Formula, Symmetry, Case, Functional, Remark, "d(ET − EV)/dp, 0/-2 level [meV/GPa]", "Pressure dependence of the (0/-2) level depth below EC, d(EC − ET)/dP [meV/GPa]"
α-quartz SiO2, P3221, "Al on Si's site next to F on O's site, in its lowest form at each charge", HSE06, the pair may not be bound; energies and stresses disagree on it; its two charges lie on unlike sites or axes; not checked against measurements, 9, 96